Computed values

Within PBEsol on HSE06 geometries, Os substituting for Ga (Os_{Ga}) in zinc-blende gallium arsenide (space group F-43m, cubic) (charge 0, spin 1/2, about C3v symmetry, nucleus: As with 1 Os at 2.40 Å and 3 Ga at 2.46 Å, 2.4 Å from the atom with the most spin) (remark: sensitive to the k-mesh; the isotropic part lacks core polarization; in a test radical the isotropic part was over 25% off the all-electron value) is found to have an isotropic part of the ⁷⁵As hyperfine interaction of 99.0 MHz and a ⁷⁵As dipolar hyperfine coupling A_dip (A∥ = A_iso + 2A_dip) of 19.9 MHz.